Simulation summary

We ran r2SCAN+rVV10 on Al(CN)3 [Fm-3m] and found that its formation enthalpy is -0.03 eV per atom.

We ran r2SCAN on Cs3NaW2O8 [P-3m1] and found that its formation enthalpy is -2.36 eV per atom.

We ran r2SCAN on Cs2Li3TlO4 [No. 72] and found that its formation enthalpy is -1.50 eV per atom.

When BaZrRh5As2 [No. 123] is calculated with PBE, the formation enthalpy is -0.80 eV per atom.

We ran r2SCAN+rVV10 on T2-molybdenum borosilicide and found that its formation enthalpy is -0.43 eV per atom.

When SrCaSi2N4 [No. 82] is calculated with r2SCAN, the formation enthalpy is -1.37 eV per atom.

Experimentally, As4O6 (monoclinic, P21/c) has a formation enthalpy of -313 kcal/mol (298 K). We ran r2SCAN on diarsenic trioxide (As2O3) [No. 36] and found that its formation enthalpy is -1.23 eV per atom.

We ran vdW-DF-cx on RhTeBr [No. 164] and found that its formation enthalpy is -0.41 eV per atom.